First-principles data

Formula & Space group & System & Theory & Absolute reflectance anisotropy between polarizations at 555 nm [points] \\
\hline
inverse perovskite Er$_3$InN & - & wavelength: 555, thickness: 200 & GGA-PBEsol & 0 \\
SSc$_5$Se$_4$ & I4/m & - & r²SCAN & 21 \\
MgZr4N5 & I4/m & - & r²SCAN & 21 \\
Bi$_3$TeY$_4$ & I4/mmm & - & r²SCAN & 1 \\